Calculated properties

formula  symmetry  case  functional  result
Ga$_3$AlPAs$_3$  Pmm2, No. 25  +1.5% biaxial strain in the (001) plane  DFT (PBEsol)  energy relative to the unstrained cell 3.547 meV/atom; mean in-plane stress, positive in tension 1.687 GPa
MgV$_2$O$_6$  C2/m, No. 12  +0.8% biaxial strain in the (001) plane  PET-MAD-S 1.6+D3(BJ) (machine-learned potential)  energy relative to the unstrained cell 0.400 meV/atom; mean in-plane stress, positive in tension 0.678 GPa
Cd$_3$ZnSe$_3$Te  Pm, No. 6  -2.4% biaxial strain in the (010) plane, other dimensions held  DFT (PBEsol)  energy relative to the unstrained cell 12.26 meV/atom; mean in-plane stress, positive in tension -3.052 GPa
MoN  P6$_3$/mmc, No. 194  +1% uniaxial strain along [0001]  MACE-MPA-0 (machine-learned potential)  energy relative to the unstrained cell 2.252 meV/atom; uniaxial stress, positive in tension 7.217 GPa
zinc-blende AlP  F$\bar{4}$3m, No. 216  +3.6% uniaxial strain along [111]  PET-OMat-S+D3(BJ) (machine-learned potential)  energy relative to the unstrained cell 11.81 meV/atom; uniaxial stress, positive in tension 5.334 GPa
Ti2Pt2GeSi  P-4m2  -2.4% biaxial strain in the (001) plane  DFT (PBEsol)  energy relative to the unstrained cell 13.01 meV/atom; mean in-plane stress, positive in tension -4.973 GPa
In4BiSb3  P-43m  +0.8% uniaxial strain along [001]  r2SCAN meta-GGA  energy relative to the unstrained cell 0.215 meV/atom; uniaxial stress, positive in tension 0.272 GPa
Cs3Bi2Br9  P-3m1  +3% biaxial strain in the (0001) plane, other dimensions held  PET-OMat-S (machine-learned potential)  energy relative to the unstrained cell 4.324 meV/atom; mean in-plane stress, positive in tension 0.480 GPa
Cd$_3$ZnTe$_3$S  Pmm2, No. 25  +1% uniaxial strain along [001]  r2SCAN meta-GGA  energy relative to the unstrained cell 0.264 meV/atom; uniaxial stress, positive in tension 0.279 GPa
Ga$_2$Se$_2$Te  I4$_1$md, No. 109  -4.5% biaxial strain in the (110) plane, other dimensions held  PET-MAD-S 1.6 (machine-learned potential)  energy relative to the unstrained cell 24.60 meV/atom; mean in-plane stress, positive in tension -3.409 GPa
ScInGaN$_3$  P3m1, No. 156  +1.5% uniaxial strain along [0001], other dimensions held  TM  energy relative to the unstrained cell 3.304 meV/atom; uniaxial stress, positive in tension 5.647 GPa
HfZrTi$_2$Ni$_4$Ge$_4$  Pm, No. 6  +2.25% shear strain between [010] and [001]  PET-MAD-S 1.6 (machine-learned potential)  energy relative to the unstrained cell 2.308 meV/atom; shear stress 1.990 GPa